When an O atom (bonded to 3 In at 2.02 to 2.21 Å) in InGaZnO4 (amorphous) (melt-quench model no. 4, without defects) is calculated with r2SCAN with semicore states (remark: such values missed their lab check; a learned potential made the glass), the quadrupole coupling C_Q of ¹⁷O is 5.35 MHz.
When an O atom (bonded to 1 In and 2 Ga; to 1 In and 3 Ga without the defect; 2.73 Å from the defect) at an O vacancy holding one H (charge +1; as H on metal; the missing O was bonded to 3 Ga; nearest metals Ga at 1.8 Å, Ga at 2.3 Å, Ga at 2.8 Å, Ga at 3.0 Å and Ga at 3.1 Å) in amorphous In-Ga-Zn oxide (In:Ga:Zn = 1:4:1) is calculated with DFT (r2SCAN) (remark: such values missed their lab check; a learned potential made the glass), the quadrupole coupling C_Q of ¹⁷O is 2.67 MHz and the field-gradient asymmetry η is 0.31.
When an O atom (bonded to 2 Ga and 1 Zn; 2.01 Å from the defect) at interstitial H (charge +1; as a hydroxyl; nearest metals Zn at 2.5 Å, Zn at 2.7 Å, Zn at 2.8 Å, Ga at 2.8 Å and Ga at 3.1 Å) in amorphous gallium zinc oxide with an atomic Ga:Zn ratio of 1:2 is calculated with HSE06 on r2SCAN geometries (remark: such values missed their lab check; a learned potential made the glass; includes a lasting rearrangement of the glass), the quadrupole coupling C_Q of ¹⁷O is 4.08 MHz.
When an O atom (bonded to 1 In, 1 Ga and 1 Zn; 2.80 Å from the defect) at interstitial H (charge -1; as a hydroxyl; nearest metals Zn at 2.3 Å, Ga at 2.5 Å, In at 2.7 Å, In at 2.7 Å and In at 2.7 Å) in amorphous mixed oxide of indium, gallium and zinc in the atomic proportions 3:2:1 is calculated with HSE06 on r2SCAN geometries (remark: such values missed their lab check; a learned potential made the glass; it may ionize in a larger cell; metals trap two of the electrons, and in HSE06 such forms are almost never as stable as charge +1; includes a lasting rearrangement of the glass), the quadrupole coupling C_Q of ¹⁷O is 4.77 MHz.